Computed values

r2SCAN predicts that MgCu2 on AlN(0001) has an interfacial energy γ of 1.76 J/m².

r2SCAN predicts that the interface between ErSi and InP (100) has an interfacial energy γ of -0.24 J/m².

r2SCAN gives the interface between Mo₃Si and Si (100), with F segregation an interfacial energy γ of 0.52 J/m².

r2SCAN predicts that the interface between Ca₂In and ZnO (0001) has an interfacial energy γ of -2.62 J/m².